Computed values

crystal  system  theory  remark  segregation energy from the eighth atomic layer to the top atomic layer (negative if favourable) [eV]  E_seg(8→4) (negative = favourable) [eV]  segregation energy from layer 8 to the surface layer, with the site's H released as ½ H2 gas (negative if favorable) [eV]
H-covered diamond (111) surface  neutral S atom on C's site, lateral cell area of 0.88 nm²  HSE06-D3(BJ)//r2SCAN+rVV10  r2SCAN+rVV10 missed its lab check; a carrier lies partly on the slab's underside; its electronic state is in doubt  -5.64  -0.08  -5.93